compound & symmetry & method & energy above the convex hull of competing phases [meV per atom] \\
\hline
CuMg$_{12}$BS$_{14}$ & No. 1 & r2SCANh & 79 \\
ZrGe$_8$Si$_3$Se$_{24}$ & No. 1 & r2SCAN+rVV10 & 40 \\